gaseous RuBr2, name: ruthenium dibromide | binary-encounter-Bethe (BEB) theory on G0W0 levels//ωB97X-D3(BJ) (remark: not checked against measurements) | Maxwell-averaged electron ionisation rate coefficient ⟨σv⟩ at T<sub>e</sub> = 2 eV: 5.2e-16 m³/s | Maxwell-averaged electron ionisation rate coefficient ⟨σv⟩ at T<sub>e</sub> = 3 eV: 4.2e-15 m³/s | Maxwell-averaged electron ionisation rate coefficient ⟨σv⟩ at T<sub>e</sub> = 5 eV: 2.5e-14 m³/s | Maxwell-averaged electron ionisation rate coefficient ⟨σv⟩ at T<sub>e</sub> = 10 eV: 1.2e-13 m³/s
vitreous GeS<sub>2</sub>, reaction S-S + NH3 → S-NH2 + H-S of one molecule with one S-S bond, lowest identified by screening such bonds | r²SCAN on r²SCAN+rVV10 geometries (remark: the same calculation in r2SCAN+rVV10 missed its lab check on reaction energies; a learned potential made the glass) | Δ<sub>r</sub>E relative to the infinitely separated molecule and glass, negative if exoergic: -0.22 eV
orthorhombic HfO<sub>2</sub> (hafnium oxide) [Pca2<sub>1</sub>], Mn<sub>i</sub> defect | r²SCAN (remark: this charge state isn't settled) | Q<sub>Bader</sub>(Mn), q = +5: 1.91 e | Q<sub>Bader</sub>(Mn), q = +1: 0.95 e | Q<sub>Bader</sub>(Mn), q = 0: 0.65 e
rhombohedral YOF [R-3m], Rh on Y's site | DD-RSH-CAM (remark: less sure for a partly filled d or f shell; the carriers may be the host's own; a charge may not be stable; the host's gap may be too wide) | trap level E<sub>t</sub> − E<sub>v</sub> (3+/2+): 1.14 eV | trap depth E<sub>c</sub> − E<sub>t</sub> (3+/2+): 7.39 eV | trap level E<sub>t</sub> − E<sub>v</sub> (2-/3-): 7.04 eV | trap depth E<sub>c</sub> − E<sub>t</sub> (2-/3-): 1.48 eV | trap level E<sub>t</sub> − E<sub>v</sub> (3-/4-): 7.66 eV | trap depth E<sub>c</sub> − E<sub>t</sub> (3-/4-): 0.86 eV
gaseous SnCl4(PH3), name: tetrachloro(phosphine)tin | ωB97M-V//ωB97X-D3(BJ) | weight of Cl-centered 3p orbitals in the fragmented anion's excess-electron orbital: 48 % | weight of Sn-centered 5s orbitals in the fragmented anion's excess-electron orbital: 36 % | weight of Sn-centered 5p orbitals in the fragmented anion's excess-electron orbital: 11 % | root-mean-square (RMS) radius of the attached electron's orbital in the fragmented anion: 2.3 Å
I-precovered Ir(111) (5.8 × 10¹⁴ I cm⁻²): H<sub>2</sub>* → 2 H*, supercell area of 1.03 nm² | RPBE//rev-vdW-DF2 (remark: no saddle, as the path falls straight to the products) | energy of the highest point on the proposed reaction path with respect to the isolated adsorbed products: 0.77 eV | apparent barrier along the proposed path, referenced to the gas-phase reactant: 0.16 eV
reaction cyclo[C(CC)CHCHCHCH]* → CHCHCHCHCCC* on Mo(110) precovered with 10.7 O per nm², supercell area of 1.12 nm² | r²SCAN+rVV10//rev-vdW-DF2 (remark: the same calculation in rev-vdW-DF2 missed its lab check on clean surfaces' barriers; the layer rearranges into a higher form than its reference, and a lower one may exist; the layer has a lower arrangement that the search missed; the barrier may be far too high, as the path may not begin at the reactant's lowest pose) | activation barrier relative to the adsorbed reactant: 1.47 eV | reverse activation barrier from the adsorbed product: 0.99 eV
amorphous In-Ga oxide (In:Ga = 1:5), O atom (bonded to 3 Ga; 3.51 Å from the defect) at interstitial H (charge +1; as a hydroxyl; nearest metals Ga at 2.4 Å, Ga at 2.5 Å, Ga at 2.7 Å, Ga at 2.7 Å and In at 3.5 Å) | r²SCAN (remark: such values missed their lab check; a learned potential made the glass; includes a lasting rearrangement of the glass) | ¹⁷O quadrupolar coupling constant C_Q: 5.04 MHz | quadrupolar asymmetry: 0.76
gaseous SiHF2Br, name: bromodifluorosilane | binary-encounter-Bethe (BEB) theory on G0W0 levels//ωB97X-D3(BJ) (remark: not checked against measurements) | Maxwell-averaged electron ionisation rate coefficient ⟨σv⟩ at T<sub>e</sub> = 2 eV: 1.1e-16 m³/s | Maxwell-averaged electron ionisation rate coefficient ⟨σv⟩ at T<sub>e</sub> = 3 eV: 1.1e-15 m³/s | Maxwell-averaged electron ionisation rate coefficient ⟨σv⟩ at T<sub>e</sub> = 5 eV: 8.9e-15 m³/s | Maxwell-averaged electron ionisation rate coefficient ⟨σv⟩ at T<sub>e</sub> = 10 eV: 5.3e-14 m³/s
rutile SnO2 [P42/mnm], Tc on Sn's site, net spin 2 μB at charge +1 and 3 μB at charge 0 | HISS (remark: such values missed their lab check) | vertical photoluminescence energy for electron capture at charge +1: 1.34 eV | vertical photoionisation energy for electron release from charge state 0: 3.29 eV | vertical emission energy for radiative capture of a hole by the defect in charge state 0: 0.76 eV | vertical photoionization energy for hole emission from charge state +1: 2.71 eV
gas-phase protolysis Ti(N(CH3)2)3Cp + HI → Ti(N(CH3)2)3I + CpH | ωB97M-V//ωB97X-D3(BJ) (remark: this method missed its lab check on activation energies; a far lower saddle may exist) | enthalpy of the singlet transition state relative to the separated reactants at 298 K: 100.5 kJ mol⁻¹
bare TiN(100) surface, band of the Mo-Cl stretch of Cl bonded to Mo and Ti (mixed with the motion of the slab's own bonds; 2 modes per cell) at the reacting site after the step MoO2Cl2 → MoO2Cl* + Cl*, 1.2 nm² surface cell | r²SCAN+rVV10 (remark: not checked against measurements; the product may have lower forms; less sure, as it couples to atoms that were held) | IR intensity per cell from the dynamic dipole normal to the surface: 12 km/mol
alpha-quartz SiO<sub>2</sub>, (Ge<sub>Si</sub> + S<sub>O</sub>) complex, charge -1, spin 1/2, about C1 symmetry, nucleus: S with 1 Si at 2.03 Å and 1 Ge at 2.39 Å, part of the defect, 2.39 Å from the atom with the most spin | PBEsol on HSE06 geometries (remark: a lower, rearranged state exists) | quadrupole coupling constant (QCC) eQV_zz/h for sulfur-33: 20.0 MHz | integrated spin magnetization in the atom's Voronoi volume: 0.301 electrons
reaction AlH(CH3)2* → AlH(CH3)* + CH3* on Al/Ni-terminated NiAl(110) precovered with 2.4 dmap per nm², 1.64 nm² cell, dmap: 1-dimethylamino-2-propoxide | RPBE//rev-vdW-DF2 (remark: the layer has a lower arrangement that the search missed; any barrier to entering the layer is left out) | E<sub>TS</sub> − E(gas-phase reactant): -0.26 eV
adsorbed cyclo-C(CH<sub>3</sub>)(SiH<sub>3</sub>)CHCHCHCH on the Si-terminated (210) surface of HfSi (indexed with b < c < a) | rev-vdW-DF2 | change in zero-point energy upon adsorption: -0.01 eV | q<sub>Bader</sub>(ads): -0.69 e | work function change upon adsorption at one adsorbate per 1.07 nm²: -0.30 eV | highest harmonic vibrational frequency of the adsorbate: 3131 cm^-1
bare (-111) surface of the monoclinic polymorph of ZrO<sub>2</sub>, ordered monolayer of the thiol C11H24OS (R-SH → RS* + H*, R = 11-hydroxyundecyl, H* on a surface anion), surface density 2.25 molecules per nm², 1 in each cell | BEEF-vdW on rev-vdW-DF2 geometries (remark: this kind of calculation missed its lab check; such changes were mostly too negative) | vacuum level shift ΔE<sub>vac</sub> on coating, excluding band bending: -1.18 eV
oxygen vacancy near the SiO<sub>2</sub>/Si(001) interface, located in Si, interface 1 at a distance of 0.3 Å | HSE06 (remark: one site in one model; one charge is only metastable; includes a wider rearrangement of the stack; its rebonding leaves an atom further out short of a bond; this method missed its lab check) | Fermi energy relative to the Si VBM at which charge states +2 and 0 are equally stable: -1.36 eV
amorphous W<sub>2</sub>N with one W atom replaced by Ag, average over sites | PBEsol on r²SCAN geometries (remark: not checked against measurements; a learned potential made the glass; only 2 sites gave a value; sites were chosen for an easy hop of the host's atom) | binding energy to a neighboring W vacancy (positive = attractive): 0.28 eV
wurtzite AlN, (Ge<sub>Al</sub> + N<sub>i</sub>) complex, charge +1, spin 1/2, about Cs symmetry, nucleus: N with 1 N at 1.34 Å and 3 Al at 1.85 to 2.22 Å, part of the defect, 1.34 Å from the atom with the most spin | HSE06 | ¹⁴N principal hyperfine coupling constant (smallest in magnitude): -10.6 MHz | ¹⁴N HFC principal value A<sub>ii</sub> (second largest in magnitude): -11.2 MHz | largest-magnitude principal value of the ¹⁴N hyperfine tensor: 37.3 MHz | core polarisation term of the ¹⁴N isotropic HFCC: -15.2 MHz
clean β-Ga<sub>2</sub>O<sub>3</sub> (010) surface, ordered monolayer of the alcohol C18H38O (R-OH → RO* + H*, R = octadecyl, H* on a surface anion) | optB88-vdW on rev-vdW-DF2 geometries (remark: this kind of calculation missed its lab check; at one density or more, includes a rearrangement of the surface) | packing density with the lowest energy per molecule among 1.46, 2.91 and 4.37: 1.46 molecules/nm²
otherwise clean AlSb(110), reaction C2H5* → H* + C2H4(g) (β-hydride elimination; the group's β H atom goes to a surface Sb atom that is bonded to its site) at two bonded surface atoms (Al-C2H5 and bare Sb), 1.61 nm² cell | HSE06-D3(BJ)//r²SCAN+rVV10 (remark: not checked against measurements) | activation barrier: 1.85 eV | reverse activation barrier measured from the adsorbed final state: 0.45 eV | energetic span δE, max(E<sub>j</sub> − E<sub>i</sub>) with state j after state i, desorption included: 2.19 eV
rutile GeO<sub>2</sub>, (Si<sub>Ge</sub> + V<sub>O</sub>) complex, charge +1, spin 1/2, about C2v symmetry, nucleus: O with 1 Si at 1.76 Å and 2 Ge at 1.91 to 1.98 Å, 3.37 Å from the atom with the most spin, mean of 4 alike | DD-PBE0 on HSE06 geometries (remark: this charge is never the stable one) | isotropic ¹⁷O hyperfine constant A<sub>iso</sub>: -6.72 MHz | electron–nuclear dipolar coupling constant T for ¹⁷O (A∥ = A<sub>iso</sub> + 2T): -1.41 MHz | ¹⁷O quadrupolar coupling constant C<sub>Q</sub>: 6.56 MHz | integrated spin magnetization in the atom's Voronoi volume: 0.014 electrons
amorphous In-Ga-Zn oxide (In:Ga:Zn = 10:1:1), O atom (bonded to 3 In; to 3 In and 1 Zn without the defect; 2.98 Å from the defect) at an O vacancy (charge +2; the missing O was bonded to 2 In and 1 Zn; nearest metals Zn at 1.9 Å, In at 2.2 Å, In at 2.3 Å, In at 3.2 Å and In at 3.5 Å) | r²SCAN (remark: such values missed their lab check; a learned potential made the glass) | ¹⁷O quadrupolar coupling constant C_Q: 4.01 MHz | quadrupolar asymmetry: 0.30
gaseous SO2H2, name: dihydridodioxosulfur | binary-encounter-Bethe (BEB) theory on G0W0 levels//ωB97X-D3(BJ) (remark: not checked against measurements) | Maxwell-averaged electron ionisation rate coefficient ⟨σv⟩ at T<sub>e</sub> = 2 eV: 5.6e-17 m³/s | Maxwell-averaged electron ionisation rate coefficient ⟨σv⟩ at T<sub>e</sub> = 3 eV: 6.5e-16 m³/s | Maxwell-averaged electron ionisation rate coefficient ⟨σv⟩ at T<sub>e</sub> = 5 eV: 5.6e-15 m³/s | Maxwell-averaged electron ionisation rate coefficient ⟨σv⟩ at T<sub>e</sub> = 10 eV: 3.6e-14 m³/s
beta-Si<sub>3</sub>N<sub>4</sub>, Os<sub>Si</sub> defect, charge +1, spin 1/2, about Cs symmetry, nucleus: Si with 4 N at 1.73 Å, 5.36 Å from the atom with the most spin, mean of 2 alike | HSE06 (remark: the isotropic part lacks core polarization) | ²⁹Si principal hyperfine coupling constant (smallest in magnitude): -2.13 MHz | intermediate-magnitude principal value of the ²⁹Si hyperfine tensor: -2.15 MHz | largest-magnitude principal value of the ²⁹Si hyperfine tensor: -3.19 MHz
amorphous multicomponent oxide with In, Ga and Zn cations in a mole ratio of 3:1:1, O atom (bonded to 1 In, 1 Ga and 2 Zn; 3.27 Å from the defect) at an O vacancy with one H 2.2 Å away (charge -1; as H on metal; the missing O was bonded to 2 In and 1 Zn; the metals nearest to the vacant site are In at 1.6 Å, Zn at 1.7 Å, In at 2.4 Å, Ga at 3.3 Å and In at 3.5 Å) | LAK on r²SCAN geometries (remark: such values missed their lab check; a learned potential made the glass; it may ionize in a larger cell; metals trap two of the electrons, and in HSE06 such forms are almost never as stable as charge +1) | ¹⁷O quadrupolar coupling constant C_Q: -1.61 MHz
amorphous multicomponent oxide with In, Ga and Zn cations in a mole ratio of 1:3:2, O atom (bonded to 2 Ga and 1 Zn; 3.55 Å from the defect) at interstitial H (charge +1; as a hydroxyl; nearest metals Ga at 2.4 Å, Zn at 2.6 Å, In at 3.0 Å, Ga at 3.1 Å and Zn at 3.3 Å) | r²SCAN (remark: such values missed their lab check; a learned potential made the glass) | ¹⁷O quadrupolar coupling constant C_Q: -3.68 MHz | quadrupolar asymmetry: 0.80
bare Cu(111), one impact of a neutral 25 eV F atom, incident along the normal, on a line that passes 0.71 Å from Cu at the top and 1.90 Å from Cu at the top, slab at 0 K, at the moment of the greatest force on the projectile | PBEsol on r²SCAN geometries (remark: not checked against measurements; one trajectory, not a mean) | potential energy referenced to the undisturbed surface and a distant projectile: 10.47 eV
Al4Sb3As [P-43m], vanadium (V, which isn't a vacancy) on Al's site, an ordered alloy, with the pure elements as reservoirs | rev-vdW-DF2 with HSE06 band edges (remark: not checked against measurements) | defect formation energy E^f for a mid-gap Fermi level: 1.73 eV | equilibrium charge state for a mid-gap Fermi level: 0.00 e
monolayer Ga<sub>2</sub>S<sub>2</sub>Se in the α-In<sub>2</sub>Se<sub>3</sub> structure with atomic sequence S–Ga–S–Ga–Se from bottom to top, energy zero: polar form, fourfold metal down, structure: polarization reversed, lattice relaxed for this structure | PBEsol (remark: not checked against measurements) | energy relative to the polar phase: 30.16 meV per 5-atom cell
amorphous In-Zn-O with In:Zn = 2:1, Zn atom (neighbours O at 2.11, 2.11, 2.16 and 2.37 Å; H at 1.59 Å; nearest metal Zn at 2.75 Å; 1.59 Å from the defect) at interstitial H (charge -1; as H on metal; nearest metals Zn at 1.6 Å, Zn at 2.2 Å, Zn at 2.7 Å, In at 2.8 Å and Zn at 3.0 Å) | LAK on r²SCAN geometries (remark: such values missed their lab check; a learned potential made the glass; usually not the lowest form at this charge; includes a lasting rearrangement of the glass) | nuclear quadrupole coupling constant C_Q of ⁶⁷Zn: -21.7 MHz | quadrupolar asymmetry: 0.74
α-Al2O3 [R-3c], C on O's site next to Zn on Al's site, charge 0, spin 1/2, about C1 symmetry, nucleus: Al with 5 O at 1.85 to 1.99 Å and 1 C at 2.04 Å, 2.04 Å from the atom with the most spin | r²SCAN on HSE06 geometries (remark: this charge is never the stable one) | quadrupole coupling constant C<sub>Q</sub>(²⁷Al): -5.29 MHz | integrated spin magnetization in the atom's Voronoi volume: 0.029 electrons